Calculated properties

r2SCAN+rVV10 gives GeCSi6 (Cmm2) (remark: doubtful: it includes the strain energy of another functional's geometry) an enthalpy of mixing ΔH_mix from the Cmme end members GeSi3 and CSi3 of -90.81 meV/atom.